Simulation summary

1. pyrochlore calcium pyrotantalate, ε_[110] = +1%, uniaxial: MVS electron effective mass 0.73 electron masses
2. Ba-Pt-Pd compound Ba₄PtPd (space group C2/m): PET-OMat-S (machine-learned potential) (remark: without LO-TO splitting) highest zone-center phonon 98 cm⁻¹
3. Co-Ga-Pb compound Co₄Ga₃Pb (space group P4/mmm): PET-OMat-S (machine-learned potential) formation energy 0.00 eV per atom
4. Rh-Co compound Rh₅Co (space group Cmmm): PBEsol+DMFT largest lasting moment of a d shell in the paramagnet 0.817 μB, largest instantaneous moment of a d shell 1.704 μB, mass enhancement of the quasiparticles 1.498